formula, symmetry, case, method, result
CaTiPb₂O₆, "P4mm, No. 99", "+1.5% biaxial strain in (001), no Poisson relaxation", r2SCAN, average nearest-neighbor distance 2.082 angstrom; shortest bond length from Ti to its first coordination sphere 1.731 angstrom; longest Ti–neighbour distance in the first coordination sphere 1.731 angstrom
CaZrO₃, "R3̄c, No. 167", constrained to the SrZrO₃ lattice, HSE06, average nearest-neighbor distance 2.175 angstrom; Ca-site bond length averaged over the 3 nearest neighbours 2.383 angstrom
ordered SnS₀.₅Te₀.₅, "Amm2, No. 38", constrained to the Pb₂STe lattice, r2SCAN+rVV10, average nearest-neighbor distance 2.722 angstrom; mean first-shell distance at the Sn site 3.010 angstrom
Ta₂Ru₄NiPt, "P4/mmm, No. 123", constrained to the Ta₂Ru₄CoNi lattice, r2SCAN, average nearest-neighbor distance 2.655 angstrom; Pt-site bond length averaged over the 12 nearest neighbours 2.714 angstrom